Calculated properties

crystal  space group  functional  magnetic moment [μB per atom]
orthorhombic CsPbSb  Imm2, No. 44  DFT-PBEsol  0.0
orthorhombic K3AuGe4  Pmmn, No. 59  DFT-PBE  0.0